rhombohedral ScTaN2 (R3m) / LDA (remark: doubtful: it includes the strain energy of another functional's geometry) / formation enthalpy -2.0 eV/atom
monoclinic Sc3BiSbTe (P2/c), superlattice, 2/2 stacking / r2SCAN+SOC (remark: doubtful: it includes the strain energy of another functional's geometry) / formation enthalpy -1.1 eV/atom
orthorhombic ordered CrHf0.5Zr0.5TaC3 (Pmn21), superlattice, 2/2 stacking / SevenNet-0 (machine-learned potential) (remark: not the ground state) / formation enthalpy -0.4 eV/atom
Au2InSn (P-6m2), 1 + 1 superlattice / WC / formation enthalpy -0.1 eV/atom
orthorhombic TaNb2SiGe (Pmc21), superlattice, 4/4 stacking / r2SCAN / formation enthalpy -0.6 eV/atom
Ag2AlGaS4 (P3m1), 3 + 3 superlattice / PBEsol / formation enthalpy -0.6 eV/atom
NaLiTi2S4 (P21/m), 2 + 2 superlattice / mBEEF (remark: doubtful: it includes the strain energy of another functional's geometry) / formation enthalpy -1.5 eV/atom
cubic Zn2Si (Fm-3m) / PBEsol / formation enthalpy 0.1 eV/atom
Li2SiTe3 (Imm2) / TM (remark: doubtful: it includes the strain energy of another functional's geometry) / formation enthalpy -0.5 eV/atom
Fe3Ir4Cu (P4/mmm) / MACE-MPA-0 (machine-learned potential) (remark: not the ground state) / formation enthalpy 0.0 eV/atom
PtAuAg2 (R3m) / r2SCAN+rVV10 (remark: doubtful: it includes the strain energy of another functional's geometry) / formation enthalpy 0.0 eV/atom
orthorhombic Rb2Pt3Se4 (Fmmm) / r2SCAN / formation enthalpy -0.8 eV/atom